Q: What does GW (G0W0 from r2SCAN) give for FeRu3Ga12 (Amm2) (+3.6% biaxial strain in the (001) plane)?
A: The computed direct band gap is 0.533 eV.